Simulation summary

Q: What does HSE06 give for Al substituting for W in free-standing monolayer 2H-WS₂ (remark: not checked against measurements)?
A: The E_f (q = 0, fcc Al and bcc W references) is 3.28 eV.

Task: estimate the r²SCAN on HSE06 geometries result for a platinum dopant on a gallium site in InGaZnO₄ (IGZO) (space group P2/m) (Ga and Zn ordered in rows, charge +2, spin 1/2, about C1 symmetry, nucleus: Pt with 5 O at 1.85 to 2.03 Å, part of the defect and with the most spin) (remark: transition-metal guests' couplings missed their lab check; much of the isotropic part may be the PAW potential's error; the orbital term is left out, and may be large; in a test radical the isotropic part was over 25% off the all-electron value).
Answer: ¹⁹⁵Pt isotropic hyperfine constant -683 MHz

Q: What does r²SCAN-D4//ωB97X-D3(BJ) give for the gas-phase dissociative ionization e⁻ + CHF2O → HCOF + F⁺ + 2 e⁻ (parent molecule: difluoromethoxy radical) (remark: not checked against measurements)?
A: The 0 K thermochemical threshold energy is 18.84 eV.

Task: estimate the harmonic transition-state theory on optB88-vdW//rev-vdW-DF2 result for the W(CH₃)F₅* + H* → WF₅* + CH₄* step on the (110) surface of W (remark: the same calculation in rev-vdW-DF2 missed its lab check on barriers; only an estimate, as no saddle converged).
Answer: log10 of the forward rate constant in site⁻¹ s⁻¹ at 200 °C and unit coverages 12.8, log10 of the forward rate constant in site⁻¹ s⁻¹ at 300 °C and unit coverages 13.0, log10 of the forward rate constant in site⁻¹ s⁻¹ at 400 °C and unit coverages 13.1 and 300 °C reverse rate constant per site at unit coverages, log10(k/s⁻¹) 3.1

Q: What does r²SCAN give for an O atom (bonded to 4 Zn; 3.49 Å from the defect) at interstitial H (charge +1; as a hydroxyl; nearest metals Zn at 2.5 Å, Zn at 2.5 Å, In at 2.6 Å, Zn at 2.7 Å and In at 2.7 Å) in amorphous In-Ga-Zn-O (In:Ga:Zn = 1:1:4) (remark: not checked against measurements; a learned potential made the glass; includes a lasting rearrangement of the glass; without the cell's charged background, about 0.2 eV higher per unit of positive charge; with the core hole its sign may differ)?
A: The O 1s binding energy shift in the initial-state approximation, relative to the O mean in the pristine film is -0.46 eV and the ΔE_B(O 1s, initial state) with respect to the same site in the defect-free cell is 0.01 eV.

Task: estimate the rev-vdW-DF2 result for the (131) surface of TiSi2 (space group Fddd) (outer planes as cut: TiSi2/TiSi/Si/TiSi2 at depths of 0.0/1.7/1.8/2.3 Å, axes: 4.8 × 8.3 × 8.5 Å) (remark: not checked against measurements; the surface reconstructs far from this termination).
Answer: WF 4.2 eV
Measurements on TiSi2 (Fddd) find a work function of 3.95 eV.

Q: What does r²SCAN+rVV10//rev-vdW-DF2 give for adsorbed CCHCHCCHC on Ru(101̄1) (remark: the same calculation in rev-vdW-DF2 missed its lab check)?
A: The reaction energy of formation from gaseous CH₄ and gaseous H₂ is 4.91 eV.

Q: What does r²SCAN+rVV10 give for an unsupported (101) thin film of polar orthorhombic HfO₂ (space group Pmn21) with a thickness of 6 metal-atom layers (indexed on a 3.4 × 5.1 × 3.8 Å cell, with 1 × (OH⁻ added on the positive face and H⁺ added on the negative face) per 26 Å² cell, faces named by its polarization as cut) (remark: not checked against measurements; the film left that phase as it relaxed, and what it became depends on the search; rough, as the bare film leaves this phase)?
A: The reaction energy ΔE per +/− charge pair deposited on the surfaces of the adsorbate-free slab, with H₂O as reactant (negative if downhill) is -0.259 eV.